Co2 Ni5 (C2/c, monoclinic) | r²SCAN+rVV10 | density: 9.33 g/cm³ | energy above competing phases: 30 meV/atom | cohesive energy: 4.92 eV/atom | states at Fermi level: 1.08 per eV per atom
ZrNbNi6 (Pmm2) | r²SCAN | density: 8.94 g/cm³ | energy above competing phases: 29 meV/atom | cohesive energy: 5.34 eV/atom | states at Fermi level: 0.57 per eV per atom
As7 In24 Rh1 Se24 (Cm, monoclinic) | r²SCAN+rVV10 | density: 5.44 g/cm³ | energy above competing phases: 77 meV/atom | cohesive energy: 3.31 eV/atom
Se3 Y4 (Cmmm, orthorhombic) | r²SCAN | density: 5.40 g/cm³ | energy above competing phases: 24 meV/atom | cohesive energy: 5.14 eV/atom | states at Fermi level: 0.52 per eV per atom
Gd1 In1 Mg1 (P-62m, hexagonal) | r²SCAN | density: 6.32 g/cm³ | energy above competing phases: -55 meV/atom | cohesive energy: 3.20 eV/atom | states at Fermi level: 0.15 per eV per atom
AgIn31Te16Se32 (Cm) | r²SCAN+rVV10 | density: 5.10 g/cm³ | energy above competing phases: 37 meV/atom | cohesive energy: 3.19 eV/atom | states at Fermi level: 0.00 per eV per atom
Cu3 S2 Se2 V1 (Cmm2, orthorhombic) | r²SCAN | density: 4.68 g/cm³ | energy above competing phases: -1 meV/atom | cohesive energy: 4.06 eV/atom
B2 F3 Gd3 O6 (C2/c, monoclinic) | r²SCAN | density: 6.63 g/cm³ | energy above competing phases: 16 meV/atom | cohesive energy: 6.76 eV/atom; vs measured: density 6.628 g/cm³ (single crystal, 293 K, X-ray density, single-crystal X-ray diffraction)
Mg1 O20 Ti11 (Cm, monoclinic) | r²SCAN+U | density: 3.84 g/cm³ | energy above competing phases: -2 meV/atom
Co4 Ge2 Hf1 (P42/mnm, tetragonal) | r²SCAN | density: 10.01 g/cm³ | energy above competing phases: 75 meV/atom | cohesive energy: 4.96 eV/atom | states at Fermi level: 0.57 per eV per atom
C3 Mo2 Ta2 (C2/m, monoclinic) | r²SCAN | density: 11.75 g/cm³ | energy above competing phases: 44 meV/atom | cohesive energy: 7.53 eV/atom | states at Fermi level: 0.39 per eV per atom
Sc4ZrN5 (C2/m) | r²SCAN | density: 4.93 g/cm³ | energy above competing phases: 2 meV/atom | cohesive energy: 6.75 eV/atom | states at Fermi level: 0.14 per eV per atom
Fe1 Hf1 Si1 (Pnma, orthorhombic) | GGA-PBEsol | density: 10.28 g/cm³ | energy above competing phases: -55 meV/atom | states at Fermi level: 0.37 per eV per atom
Ga1 N3 Ti4 (P63/mmc, hexagonal) | r²SCAN | density: 5.64 g/cm³ | energy above competing phases: -19 meV/atom | cohesive energy: 6.14 eV/atom | states at Fermi level: 0.18 per eV per atom
tantalum mononitride (TaN) (P63/mmc, hexagonal) | r²SCAN | density: 15.11 g/cm³ | energy above competing phases: 374 meV/atom | cohesive energy: 7.36 eV/atom | states at Fermi level: 0.47 per eV per atom; vs measured: TaN (hexagonal, P-62m): cohesive energy 7.8 eV per atom (atomization enthalpy at 298 K, thermochemical cycle); TaN (phase not stated): density 13.7 g/cm³
Ga4 Ti2 Y1 (I4/mmm, tetragonal) | GGA-PBEsol | density: 6.41 g/cm³ | energy above competing phases: 13 meV/atom | states at Fermi level: 0.79 per eV per atom
Cu2MoO4 (P-1) | r²SCAN | density: 4.83 g/cm³ | energy above competing phases: 87 meV/atom | cohesive energy: 4.87 eV/atom
Cu2 Ge1 Hg1 S3 Te1 (Cm, monoclinic) | r²SCAN+rVV10 | density: 6.00 g/cm³ | energy above competing phases: 69 meV/atom | cohesive energy: 3.39 eV/atom
O6 V2 Zr1 (Cm, monoclinic) | r²SCAN+U | density: 4.72 g/cm³ | energy above competing phases: 63 meV/atom
ZnPbBiAs (R3m) | r²SCAN+rVV10 | density: 7.46 g/cm³ | energy above competing phases: 206 meV/atom | cohesive energy: 2.51 eV/atom | states at Fermi level: 0.25 per eV per atom
Cu4 Sc1 Sn1 (F-43m, cubic) | GGA-PBEsol | density: 8.08 g/cm³ | energy above competing phases: 60 meV/atom | states at Fermi level: 0.67 per eV per atom
Bi2 O1 Ra3 (Cmcm, orthorhombic) | r²SCAN+rVV10 | density: 8.07 g/cm³ | energy above competing phases: 50 meV/atom | cohesive energy: 3.65 eV/atom | states at Fermi level: 0.21 per eV per atom
Bi1 Cd2 O6 V1 (Cmc21, orthorhombic) | r²SCAN | density: 6.87 g/cm³ | energy above competing phases: -5 meV/atom | cohesive energy: 4.42 eV/atom
Hf1 Si6 Te8 (R-3, rhombohedral) | r²SCAN+rVV10 | density: 5.00 g/cm³ | energy above competing phases: 257 meV/atom | cohesive energy: 3.71 eV/atom